DFT results

- diamond cubic Si (Fd$\bar{3}$m, cubic), Ti$_\text{i}$, charge +1, spin 3/2, about Td symmetry, nucleus: Si with 4 Si at 2.33 to 2.42 Å and 1 Ti at 2.47 Å, 2.47 Å from the atom with the most spin, mean of 4 alike: r2SCAN on HSE06 geometries net spin on the atom (in its Voronoi cell) 0.048 electrons